Computed values

intermetallic Ag5AuSn2 (Amm2) by r²SCAN+SOC (remark: doubtful: it includes the strain energy of another functional's geometry) → energy of mixing from Au3Sn and Ag3Sn in the Cmcm structure -6.026 meV/atom